With r2SCAN with half a core hole, we obtain for an O atom (neighbours Zn at 1.87 Å (which has 4 O), Ga at 1.87 Å (3 O), Zn at 1.91 Å (4 O); 2.42 Å from the defect) at an O vacancy (charge 0; the missing O was bonded to 1 Ga and 3 Zn; nearest metals Ga at 1.5 Å, Zn at 1.6 Å, Zn at 2.7 Å, Zn at 2.8 Å and Zn at 3.1 Å) in amorphous ternary oxide containing gallium and zinc in a mole ratio of 1 to 5 (spectral broadening 1 eV, measured ZnO peak used as the energy calibration standard) (remark: such values missed their lab check; a learned potential made the glass) an E_onset (O K-edge, σ = 0.25 Mb) of 531.70 eV, a centre of gravity of the oxygen K-edge X-ray absorption spectrum over 528–548 eV of 539.11 eV, an O K-edge NEXAFS peak position (1st of 3) of 536.2 eV, an O K-edge photoabsorption peak location (no. 2 of 3) of 538.0 eV and an energy of the 3rd of 3 absorption maxima at the oxygen K edge of 545.4 eV. Calculations on the band of the C-H stretch of CH2 bonded to C and Ga (the lower in wavenumber of 2 such; one mode per cell) at the reacting site after the step O-H* + GaEt3 → O-GaEt2* + C2H6 on hydroxylated (-111) surface of monoclinic HfO2 with 2.3 terminal OH/nm² and 2.3 bridging OH/nm² (cell area 1.3 nm²) with PBEsol (remark: the product may have lower forms) yield an average length of the stretching bonds of 1.113 Å. With r2SCAN+rVV10, we obtain for one Ga atom adsorbed on bare NiSi(010) (Pnma, b < a and b < c) (remark: probably depends on the cell's size; the thin slab distorts; the surface is metastable, as it has a lower form) a minimum adatom–Si distance at the TS of the lowest-barrier hop of 2.37 Å, a height h at the TS of the most favorable hop, above the top atom of the clean surface of 1.40 Å, a q_Bader at the saddle point of the easiest hop of 0.21 e and an adatom spin moment magnitude (Hirshfeld) at the lowest-barrier hopping saddle point of 0.00 μB. With HSE06, we obtain for O interstitial defect in a low-density amorphous InGaZnO4 network (5.24 g cm⁻³) (at a site where it rests at charge 0 as a peroxide ion, with O bonded to Zn at 1.96 Å, Zn at 2.10 Å, In at 2.23 Å, and O bonded to Zn at 2.01 Å, In at 2.32 Å, Fermi level at the conduction band minimum, against ½O2) (remark: a learned potential made the glass; not checked against measurements, and a related check on crystals missed; one site in one model; a lower form exists) an E_form, charge state -2 of -1.24 eV. With DD-r2SCAN, we obtain for Al on Si's site next to Si on N's site in β-Si3N4 (P63/m) (on the N site with 3 Si neighbours at a mean 1.73 Å, net spin 0 μB at charge 0 and 1 μB at charge -1, in a metastable form at charge -1) (remark: one charge is never the lowest (negative U); the pair isn't bound at some charges) a ΔQ (0/-1) of 3.61 amu^½ Å and a maximum ionic displacement between the 0 and -1 charge states of 0.58 Å. Calculations on an unbroken Ga-O bond near the interface between amorphous SiO2 and β-Ga2O3(-201) (0.0 Å into the β-Ga2O3 from interface 1, total charge 0, reaction: Ga-O + NH3 → Ga-NH2 + H-O) with HISS (remark: one path at one site in one model; an end point may not be fully relaxed; more than one step, with one saddle converged; the path dips below its start; not checked against measurements) yield an E_TS − E_IS of 0.72 eV. With r2SCAN+rVV10, we obtain for anatase TiO2(001) with 10.9 HCl per nm² adsorbed on the clean surface (1.28 nm² surface cell) (remark: a rebuilt layer, which a real surface needn't reach; the starting surface has a lower form) an initial mean Bader charge of surface O later bonded to 1 added H of -1.14 e, an average Bader charge on surface O atoms with 1 added H, after surface modification of -1.24 e, a mean O–Ti back-bond length before modification, for back bonds that stay intact, surface O bonded to 1 of the added H of 1.960 Å and an average length of the unbroken O–Ti back bonds after surface modification, for surface O atoms with 1 added H attached of 2.001 Å. With HISS, we obtain for an O vacancy with added 2 H near the interface of amorphous Al2O3 on ZnO(11-20) (ZnO side of interface 1, d = 0.5 Å) (remark: one site in one model; a metastable level in HSE06; the passivant doesn't stay bonded at the defect; a nearby site is lower; a lower state of another sort isn't counted; the same calculation in HSE06 missed its lab check) a thermodynamic charge transition level ε(+4/+3) referenced to the ZnO valence band maximum of 2.53 eV. With HSE06 (relaxed in HSE06), we obtain for interstitial H in amorphous In-Sc oxide (In:Sc = 5:1) (remark: a learned potential made the glass; not checked against measurements; in r2SCAN it would probably ionise first at some sites) a standard deviation of the minimum single-jump activation energy across sites (H hopping among metals, charge -1) of 0.34 eV. With HSE06, we obtain for Mg on Si's site next to P on C's site in 4H-SiC (P63mc) (4H polytype, charge +1, spin 1, on the quasi-cubic site of C and the quasi-cubic site of Si, about Cs symmetry, nucleus: C with 4 Si at 1.87 to 1.90 Å, 2.85 Å from the atom with the most spin, mean of 2 alike) a smallest-magnitude principal component of the carbon-13 HFC tensor of 2.77 MHz, an intermediate-magnitude principal value of the ¹³C hyperfine tensor of 3.04 MHz, a ¹³C hyperfine principal value A_zz (largest in magnitude) of 11.2 MHz and a core spin-polarisation contribution to the ¹³C Fermi contact term of -3.00 MHz. Calculations on a Ga atom (with a share of the trapped electrons; neighbours O at 1.88, 1.91 and 1.93 Å; nearest metal In at 2.63 Å; 2.63 Å from the defect) at interstitial H (charge -1; as a hydroxyl; nearest metals Ga at 2.5 Å, Ga at 2.5 Å, Ga at 2.6 Å, Ga at 2.6 Å and Ga at 2.9 Å) in amorphous In-Ga oxide (In:Ga = 1:5) with HSE06 ΔSCF on r2SCAN geometries (remark: not checked against measurements; a learned potential made the glass; metals trap two of the electrons, and in HSE06 such forms are almost never as stable as charge +1; includes a lasting rearrangement of the glass; without the cell's charged background, about 0.2 eV higher per unit of positive charge) yield a Ga 2p BE shift vs. mean Ga BE of the defect-free film of -0.43 eV. With LAK on r2SCAN geometries, we obtain for an O atom (bonded to 2 In and 1 Ga; 2.59 Å from the defect) at an O vacancy (charge +2; the missing O was bonded to 2 In and 2 Ga; nearest metals In at 2.0 Å, Ga at 2.3 Å, Ga at 2.4 Å, In at 2.5 Å and In at 3.5 Å) in amorphous ternary oxide containing indium and gallium in a mole ratio of 1 to 2 (remark: such values missed their lab check; a learned potential made the glass) a NQCC C_Q for ¹⁷O of 5.68 MHz.